Computed values

crystal & space group & case & functional & result \\
\hline
ordered CdTe$_{0.2}$S$_{0.8}$ & I$\bar{4}$ & carriers: holes & HSE06 with spin-orbit coupling where it matters, averaged at 300 K, over all directions & direction-averaged hole mass from HSE06 1.03 m₀ \\
MnP-type PtGe & Pnma & (001) surface & r2SCAN+rVV10 & electron work function 4.82 eV \\
half-Heusler MgNiSb & F-43m & temperature: 300 & r²SCAN & proportion of heat-carrying phonon scattering due to four-phonon interactions in an r2SCAN BTE calculation at 300 K 5.7 %; phonon mean free path at 50% cumulative lattice thermal conductivity at 300 K (BTE, r2SCAN) 38.6 nm \\
TaZr$_{2}$Te$_{6}$ & C2/m & - & rev-vdW-DF2 & density 7.27 g/cm^3; energy relative to the most stable decomposition products 27 meV/atom; total DOS at the Fermi energy 0.45 per eV per atom \\